Simulation summary

| Crystal | Symmetry | Functional | Remark | ε(0) |
|---|---|---|---|---|
| VNbIn₂O₈ | P2 | DFT (PBEsol) | - | 25.1 |
| MgCdSi2Sb4 | I-4 | DFT (PBEsol) | doubtful | 16.7 |